DFT results

Within r²SCAN, the complex of substitutional Ru_Al with off-centre F_Al in Al in Fm-3m, No. 225 (separated by 4.35 Å, their lattice sites by 2.82 Å, no host atom adjacent to both, 3 Al around F, 108-site supercell) is found to have a shortest F-Al distance of 1.94 Å and a displacement of F off the lattice site of 1.57 Å.
Within r²SCAN, an F interstitial at the Σ3 (111)[1-10] symmetric tilt grain boundary of CsCl-type NiAl (solute coverage of 7.04 nm⁻²) (remark: the solute changed the boundary's structure) is found to have a shortest F-Al distance of 1.80 Å, a shortest F-Ni distance of 2.23 Å, a Bader charge of the F solute of -0.99 e and an expansion normal to the boundary, relative to the clean one of 0.72 Å.